Computed values

Cl6CsRbSn (space group No. 216) by LDA (VWN) (remark: doubtful: it includes the strain energy of another functional's geometry) -> ΔH_mix relative to Cs2SnCl6 (Fm-3m) and Rb2SnCl6 (Fm-3m) 2.112 meV atom⁻¹